Simulation summary

| formula | space group | system | functional | remark | m_h* (harmonic average over directions) [m₀] |
|---|---|---|---|---|---|
| KRb3Li4Te4 | I4mm | -1% biaxial strain in the (001) plane | WC | doubtful | 0.745 |
| C₆H₄N₂O₄ | P2₁/c | P = 3 GPa | r2SCAN+D4 | doubtful | 2.756 |